Simulation summary

Cu3SnP7 in #11 / r2SCAN meta-GGA / highest hole effective mass in any crystal direction: 1.04 m0 / VB1–VB2 splitting at the VBM: 0.51 eV / smallest separation ΔE_min to the next band for near-edge hole states: 0.24 eV / magnitude of the exchange splitting of the valence band edge: 0.00 eV